- ZnCuCa$_{4}$ in P4/mmm: PET-OMat-S (machine-learned potential) lowest optical phonon at the zone centre (negative if imaginary) 51.48 cm⁻¹
- Co2Al2Ge in P-3m1: HSE12 density of states within about 0.2 eV of the Fermi level 0.386 states/eV per atom
- cubic diamond (C), +1.5% shear strain between [110] and [001]: PBEsol (remark: without LO-TO splitting) highest zone-center phonon 1326 cm⁻¹; vs experiment: unstrained C (diamond, Fd-3m): highest zone-centre phonon 1332 cm⁻¹ (single crystal, Raman)
- GaSrH$_{5}$ in F$\bar{4}$3m: PBEsol lowest optical phonon at the zone centre (negative if imaginary) 107.9 cm⁻¹
- CaRhGeSi2 in I4mm: AM05 formation energy -0.65 eV per atom
- TaSc$_{2}$LiO$_{6}$ in P2$_{1}$/c: r2SCAN (remark: without LO-TO splitting) highest zone-center phonon 786 cm⁻¹
- Ga$_{2}$ZnSe$_{3}$S in Cm: HISS+SOC computed band gap 2.62 eV
- IrMo in Cmmm: PBEsol (remark: without LO-TO splitting) highest zone-center phonon 220 cm⁻¹
- CdNi$_{5}$ in P4/mmm: PET-OMat-S (machine-learned potential) elastic constant C44 96.01 GPa, Poisson's ratio (Hill average) 0.393, longitudinal speed of sound in a polycrystal 4.773 km/s, transverse speed of sound in a polycrystal 2.005 km/s, elastic Debye temperature 292.9 K
- CdHf$_{5}$ in P4/mmm, -1% uniaxial strain along [100]: AM05 density of states within about 0.2 eV of the Fermi level 1.127 states/eV per atom, energy relative to the unstrained cell 0.765 meV/atom, uniaxial stress, positive in tension -1.171 GPa
- CuAuLa$_{2}$ in P4/mmm: r²SCAN+SOC formation energy -0.49 eV per atom
- ZnRu$_{3}$ in P$\bar{6}$m2, +2% biaxial strain in the (10-10) plane, other dimensions held: PBEsol density of states within about 0.2 eV of the Fermi level 0.598 states/eV per atom, mean Fermi velocity 4.858 10⁵ m/s, energy relative to the unstrained cell 19.63 meV/atom, mean in-plane stress, positive in tension 11.06 GPa
- CrHf$_{2}$N$_{3}$ in Immm: HISS density of states within about 0.2 eV of the Fermi level 0.127 states/eV per atom, spin polarisation near the Fermi level -30.76 %, largest spin moment on one atom 3.298 μB
- Pd2PtSn in P4/mmm: HSE06 density of states within about 0.2 eV of the Fermi level 0.172 states/eV per atom, mean Fermi velocity 3.539 10⁵ m/s, shear modulus (Hill average) 68.56 GPa, Young's modulus (Hill average) 182.9 GPa, elastic constant C11 252.4 GPa, elastic constant C12 164.6 GPa
- ZnCdMg$_{2}$Te$_{4}$ in R3m: mBJ hole mass (harmonic mean over directions) 0.447 m_e
- Ga$_{2}$InZr$_{6}$N$_{3}$ in C2/m: optB86b-vdW (remark: doubtful: it includes the strain energy of another functional's geometry) formation energy -1.22 eV per atom
- Ga$_{4}$BP$_{5}$ in I$\bar{4}$m2: PBEsol formation energy -0.28 eV per atom
- CdZn$_{3}$Be$_{2}$S$_{4}$Te$_{2}$ in P1: PBEsol highest zone-centre vibration of the computed cell 548.5 cm⁻¹
- Zr$_{2}$NbSiC$_{4}$ in P3m1: HSE06 (remark: without LO-TO splitting) highest zone-center phonon 734 cm⁻¹
- HfTe2 in P-3m1: PET-OMAD-S (machine-learned potential) elastic constant C44 16.13 GPa, highest zone-centre vibration of the computed cell 184.3 cm⁻¹, Poisson's ratio (Hill average) 0.202, longitudinal speed of sound in a polycrystal 2.561 km/s, transverse speed of sound in a polycrystal 1.566 km/s, elastic Debye temperature 167.6 K
- TiHf$_{4}$S$_{6}$Se$_{4}$ in P3m1: r²SCAN+D3(BJ) hole mass (harmonic mean over directions) 0.225 m_e
- CsYTe2 in P-3m1: PBEsol (remark: without LO-TO splitting) highest zone-center phonon 179 cm⁻¹
- AlRe$_{6}$Ge in Pm$\bar{3}$: PBEsol Poisson's ratio (Hill average) 0.388, longitudinal speed of sound in a polycrystal 4.849 km/s, transverse speed of sound in a polycrystal 2.078 km/s, elastic Debye temperature 286.8 K
- Al$_{5}$NiRu$_{4}$ in P4/mmm: PBEsol phonon-limited resistivity at 300 K 10.9 μΩ cm
- Ga$_{2}$CrO$_{4}$ in P$\bar{3}$m1: r²SCAN+rVV10 lowest optical phonon at the zone centre (negative if imaginary) 52.10 cm⁻¹
- SnCd$_{4}$SiO$_{8}$ in F$\bar{4}$3m: PET-OMAD-S (machine-learned potential) lowest optical phonon at the zone centre (negative if imaginary) 59.34 cm⁻¹, mean lattice thermal conductivity at 300 K 4.625 W/(m K), mean lattice thermal conductivity at 300 K with a single isotope of each element 4.685 W/(m K)
- Co$_{4}$Pt$_{3}$Ni in C222: PET-OMat-S (machine-learned potential) (remark: without LO-TO splitting) highest zone-center phonon 233 cm⁻¹
- CaAl2GaSi in I4mm: LDA+U computed band gap 0.00 eV
- SbNS$_{2}$Cl$_{6}$ in Immm: HISS computed band gap 3.36 eV
- NbTaSr$_{2}$O$_{7}$ in Cm: HSE06 volume 17.8 Å³ per atom
- SrZrN2 in R-3m, +3.6% biaxial strain in the (0001) plane: r2SCAN energy relative to the unstrained cell 41.16 meV/atom, mean in-plane stress, positive in tension 11.98 GPa
- RuNb$_{11}$ in Immm: HSE06 formation energy -0.11 eV per atom